PBE run on Al₆P₄SbAs (space group Cm) (remark: doubtful: it includes the strain energy of another functional's geometry) finished: Al₃P₂As–Al₃P₂Sb mixing energy (Imm2 endmembers as reference) = 5.196 meV per atom